Calculated properties

PBE0-D3(BJ)//ωB97X-D3(BJ) gives the gas-phase dissociative electron attachment e⁻ + SiH3(OAc) → SiH3 + OAc⁻ (remark: not checked against measurements) a thermochemical threshold at 0 K of 1.54 eV.

B2GP-PLYP-D3(BJ)//ωB97X-D3(BJ) predicts that the gas-phase dissociative ionization e⁻ + InMe2(OH) → InMe(OH)⁺ + CH3 + 2 e⁻ (remark: not checked against measurements) has a thermochemical threshold at 0 K of 9.21 eV.

B2GP-PLYP-D3(BJ)//ωB97X-D3(BJ) gives the gas-phase ion-pair formation e⁻ + BCl3(PH3) → BCl2(PH3)⁺ + Cl⁻ + e⁻ (remark: not checked against measurements) a thermochemical threshold at 0 K of 6.97 eV.

PBE0-D3(BJ)//ωB97X-D3(BJ) predicts that the gas-phase dissociative electron attachment e⁻ + HfCl4(py) → HfCl3(py)⁻ (rearranged) + Cl (py: pyridine) (remark: not checked against measurements) has a thermochemical threshold at 0 K of 2.58 eV.

CCSD(T)//ωB97X-D3(BJ) predicts that dissociative electron capture by gaseous SnClI3 to give SnI3 + Cl⁻ (remark: not checked against measurements) has a thermochemical threshold at 0 K of -0.12 eV.

ωB97M-V//ωB97X-D3(BJ) predicts that electron-impact cracking of SbCl2(SH) gas to SbCl(SH)⁺ + Cl + 2e⁻ (remark: not checked against measurements) has a thermochemical threshold at 0 K of 11.13 eV.

r2SCAN-D4//ωB97X-D3(BJ) gives the gas-phase dissociative ionization e⁻ + SiH2FBr → SiH2F + Br⁺ + 2 e⁻ (remark: not checked against measurements) a thermochemical threshold at 0 K of 15.88 eV.

ωB97M-V//ωB97X-D3(BJ) predicts that the gas-phase ion-pair formation e⁻ + Ga(NEtMe)3 → Ga(NEtMe)2⁻ + NEtMe⁺ (rearranged) + e⁻ (remark: not checked against measurements) has a thermochemical threshold at 0 K of 6.63 eV.

r2SCAN-D4//ωB97X-D3(BJ) gives the gas-phase dissociative ionization e⁻ + AlHMe → AlMe⁺ + H + 2 e⁻ (remark: not checked against measurements) a thermochemical threshold at 0 K of 9.76 eV.

r2SCAN-D4//ωB97X-D3(BJ) gives the gas-phase dissociative ionization e⁻ + Mo(PhEt)(CO)3 → Mo(CO)3⁺ + PhEt + 2 e⁻ (PhEt: ethylbenzene) (remark: not checked against measurements) a thermochemical threshold at 0 K of 10.83 eV.

r2SCAN-D4//ωB97X-D3(BJ) gives the electron-induced loss of a singly charged fluorine cation from gas-phase IrOF2 leaving neutral IrOF and 2 free electrons (remark: not checked against measurements) a thermochemical threshold at 0 K of 21.10 eV.

r2SCAN-D4//ωB97X-D3(BJ) gives the gas-phase dissociative ionization e⁻ + Ti(NH2)2(NMe2)2 → Ti(NH2)2(NMe2)⁺ + NMe2 + 2 e⁻ (remark: not checked against measurements) a thermochemical threshold at 0 K of 9.08 eV.

r2SCAN-D4//ωB97X-D3(BJ) predicts that the gas-phase dissociative ionization e⁻ + Sb(SiMe3)2 → Sb(SiMe3) + SiMe3⁺ + 2 e⁻ (remark: not checked against measurements) has a thermochemical threshold at 0 K of 8.67 eV.

r2SCAN-D4//ωB97X-D3(BJ) predicts that the gas-phase ion-pair formation e⁻ + ZrF(OH)3 → Zr(OH)3⁺ + F⁻ + e⁻ (remark: not checked against measurements) has a thermochemical threshold at 0 K of 9.70 eV.

ωB97M-V//ωB97X-D3(BJ) gives the gas-phase dissociative ionization e⁻ + HCOOMe → CH2OCHO + H⁺ + 2 e⁻ (parent molecule: methyl formate) a thermochemical threshold at 0 K of 17.65 eV.

CCSD(T)//ωB97X-D3(BJ) gives the gas-phase dissociative electron attachment e⁻ + GeS → Ge⁻ + S (remark: not checked against measurements) a thermochemical threshold at 0 K of 4.31 eV.

B2GP-PLYP-D3(BJ)//ωB97X-D3(BJ) predicts that gas-phase ZnCl⁺ production via e⁻ + ZnCl(NH2) → ZnCl⁺ + NH2 + 2e⁻ (remark: not checked against measurements) has a thermochemical threshold at 0 K of 12.38 eV.

PBE0-D3(BJ)//ωB97X-D3(BJ) gives the gas-phase dissociative electron attachment e⁻ + 1-C4F8 → CF3CF2CFCF + F⁻ (parent molecule: octafluoro-1-butene) (remark: not checked against measurements) a thermochemical threshold at 0 K of 2.11 eV.

r2SCAN-D4//ωB97X-D3(BJ) predicts that the gas-phase ion-pair formation e⁻ + AcOMe → CH3OCO⁺ + CH3⁻ + e⁻ (parent molecule: methyl acetate) (remark: not checked against measurements) has a thermochemical threshold at 0 K of 11.34 eV.

r2SCAN-D4//ωB97X-D3(BJ) predicts that formation of a rearranged NbH2⁺ ion via e⁻ + Nb(O)H2 → NbH2⁺ + O + 2e⁻ in the gas phase (remark: not checked against measurements) has a thermochemical threshold at 0 K of 15.01 eV.

B2GP-PLYP-D3(BJ)//ωB97X-D3(BJ) gives the gas-phase dissociative electron attachment e⁻ + CoCp(N2) → Co(N2) + Cp⁻ (remark: not checked against measurements; a ground state's spin is unsure) a thermochemical threshold at 0 K of 2.08 eV.

B2GP-PLYP-D3(BJ)//ωB97X-D3(BJ) gives the electron-induced loss of a singly charged oxygen cation from gas-phase SbOF3 leaving neutral SbF3 and 2 free electrons (remark: not checked against measurements) a thermochemical threshold at 0 K of 15.54 eV.

PBE0-D3(BJ)//ωB97X-D3(BJ) predicts that the gas-phase dissociative ionization e⁻ + W(C6H6)(CO)2 → W(CO)2 + C6H6⁺ + 2 e⁻ (remark: not checked against measurements) has a thermochemical threshold at 0 K of 12.56 eV.

PBE0-D3(BJ)//ωB97X-D3(BJ) predicts that the gas-phase ion-pair formation e⁻ + BMe2(OCH2CF3) → BMe(OCH2CF3)⁺ + CH3⁻ + e⁻ (remark: not checked against measurements) has a thermochemical threshold at 0 K of 10.57 eV.